Simulation summary

Formula & System & Method & Remark & Result \\
\hline
hydrogen interstitial (H_i) in a-In-Ga-Zn-O with In:Ga:Zn = 1:2:1 & structure 4, 171 atoms per cell, E$_{F}$ = E$_{C}$, μ = ½E(H$_{2}$) & HISS & a learned potential made the glass; the activation energy is too high, to judge by measurements & E$_{f}$ + E$_{m}$ (lowest formation energy, long-range migration barrier), q = +1 0.73 eV \\
missing oxygen atom in amorphous In-Ga-Zn oxide with In, Ga and Zn in the atomic ratio 2:1:2 & structure 6, 161 atoms per cell, E$_{F}$ = E$_{C}$, μ = ½E(O$_{2}$) & DFT (r2SCAN) & a learned potential made the glass; not checked against measurements; corrected for the glass's own relaxation & E$_{f}$ + E$_{m}$ (lowest formation energy, long-range migration barrier), q = +2 2.99 eV \\
interstitial H in a-InGaZnO$_{4}$ cooled at a rate of 3 K ps⁻¹ & mean across samples, E$_{F}$ at CBM, reservoir ½H$_{2}$ & DFT (r2SCAN) & a learned potential made the glass; the activation energy is too high, to judge by measurements & E$_{f}$ + E$_{m}$ (lowest formation energy, long-range migration barrier), q = +1 0.15 eV \\
missing oxygen atom in amorphous In-Ga-Zn oxide with In, Ga and Zn in the atomic ratio 1:1:2 & structure 5, 162 atoms per cell, E$_{F}$ = E$_{C}$, μ = ½E(O$_{2}$) & DD-PBE0 & a learned potential made the glass; not checked against measurements & E$_{f}$ + E$_{m}$ (lowest formation energy, long-range migration barrier), q = +2 5.03 eV \\
hydrogen interstitial (H_i) in a-In-Ga-Zn-O with In:Ga:Zn = 2:3:1 & mean across samples, E$_{F}$ at CBM, reservoir ½H$_{2}$ & hybrid DFT (HSE06) & a learned potential made the glass; the activation energy is too high, to judge by measurements & E$_{f}$ + E$_{m}$ (lowest formation energy, long-range migration barrier), q = +1 0.40 eV \\
V_O in a-In-Ga-O (In:Ga = 1:1) & mean across samples, E$_{F}$ at CBM, reservoir ½O$_{2}$ & HSE06 (relaxed in HSE06) & a learned potential made the glass; not checked against measurements & E$_{f}$ + E$_{m}$ (lowest formation energy, long-range migration barrier), q = +2 3.42 eV \\
an O vacancy in amorphous In-Ga-Zn oxide (In:Ga:Zn = 2:1:1) & 171-atom sample no. 5, Fermi level at the conduction band minimum, against ½O2 & DFT (r2SCAN) & a learned potential made the glass; not checked against measurements & E$_{f}$ + E$_{m}$ (lowest formation energy, long-range migration barrier), q = +2 3.18 eV \\
hydrogen interstitial (H_i) in a-In-Ga-Zn-O with In:Ga:Zn = 3:1:1 & structure 3, 168 atoms per cell, E$_{F}$ = E$_{C}$, μ = ½E(H$_{2}$) & hybrid DFT (HSE06) & a learned potential made the glass; the activation energy is too high, to judge by measurements; corrected for the glass's own relaxation & E$_{f}$ + E$_{m}$ (lowest formation energy, long-range migration barrier), q = +1 0.07 eV \\